Simulation summary

| compound | symmetry | system | method | remark | computed band gap [eV] | experiment |
|---|---|---|---|---|---|---|
| laitakarite (Bi₄Se₃) | - | -2.4% uniaxial strain along [0001] | HSE06+D3(BJ) | - | 0.00 | - |
| GaB₄P₅ | R3m | -1.5% biaxial strain in the (0001) plane | MS0 | - | 0.00 | - |
| Cr₂AgScO₈ | I4̄m2 | at 8 GPa | hybrid DFT (HSE06) | - | 1.60 | - |
| wurtzite-stannite HgCu₂GeS₄ | - | - | hybrid DFT (HSE06) | - | 1.29 | band gap = 1.6 eV (high-temperature orthorhombic) |
| HfPd8 | I4/mmm | +1% uniaxial strain along [001] | DFT (r2SCAN) | - | 0.00 | - |
| Ba2Sc2O5 | P4/mmm | at 6 GPa | hybrid DFT (HSE06) | doubtful: two programs disagree under PBEsol | 3.04 | - |
| Al₄In₂As₅Sb | P3m1 | +1% biaxial strain in the (0001) plane | r2SCAN0 | - | 2.06 | - |
| TaHfVSe₆ | R3 | - | r2SCAN+D3(BJ) | - | 0.00 | - |
| MgSiO₃ | P2₁/c | +2% biaxial strain in the (100) plane | DD-PBE0 | - | 8.43 | unstrained MgSiO3 (enstatite, Pbca): band gap = 8.8 eV (300 K, normal-incidence specular reflectance) |
| Ta5Cr3 | P4/mmm | - | hybrid DFT (HSE06) | - | 0.00 | - |
| SmAgAuGa2 | P4/nmm | - | DFT-PBEsol | - | 0.00 | - |
| AlGa₂B₂P₅ | R3m | on the lattice of Ga2AlB2As5 | hybrid DFT (HSE06) | - | 1.43 | - |